Calculated properties

At the r²SCAN+rVV10 level, a shorted capacitor of polar (Pca21) ZrO2 (001) between Mo(110) electrodes (8 cation planes thick, bcc Mo strained to fit the film, abrupt single-domain model, polarization counted from cubic fluorite, with 1/2 O added and 1/2 H added for each outermost cation at its top interface, polarized away from the top interface, at the interface that the polarization points away from) (remark: not checked against measurements) shows a greatest height of the film's O beyond its outermost cations of 1.82 Å.